DFT results

1. bare Pt(111), surface Pt atom (bonded to 9 Pt, and to C of the adsorbate; 0.2 Å above the adsorbate-free surface's top heavy atom; one of 3 alike) beside the adsorbed product of the step Ru(dmbd)(CO)3 → C9H9O3Ru* + H* (Ru(dmbd)(CO)3 dissociates at a C-H bond of one of the diene's methyls; dmbd = 2,3-dimethylbutadiene), coverage 0.94 per nm²: r2SCAN+rVV10 (remark: the program warned about the relaxation's electronic state; the product may have lower forms) shortest bond length Pt-Pt 2.75 Å, longest bond length Pt-Pt 2.95 Å, bond length Pt-C (to the adsorbate) 1.97 Å